First-principles data

[r2SCAN+rVV10] SrV2F12 in P-4m2: E_form = -3.21 eV per atom
[r2SCAN] Ga3AlO6 in P-1: ε_s = 10.3
[r2SCAN+rVV10] CsYbCl3 in Pm-3m: average volume per atom = 30.8 Å³ per atom
[r2SCAN+rVV10 and r2SCAN] iodyl fluoride in P2_12_12_1: elastic stiffness constant C44 = 26.8 GPa, elastic stiffness constant C55 = 24.5 GPa, elastic stiffness constant C66 = 29.7 GPa